With hybrid DFT (HSE06), we obtain for Sn3Pb5O8 [I4mm] (remark: doubtful) a photon energy at which the absorption coefficient reaches 10 μm⁻¹ of 3.313 eV.
Calculations on Mg2Ti2Ir2InAl [P-4m2] (+1% biaxial strain in the (001) plane) with LAK yield a photon energy at which the absorption coefficient reaches 10 μm⁻¹ of 1.601 eV, a spectral reflectance at 589 nm of 57.15 %, an index of refraction n for 589 nm light of 5.819, an extinction coefficient k at 589 nm of 2.797, an index of refraction n for 193 nm light of 1.444 and an extinction coefficient k at 193 nm of 2.355.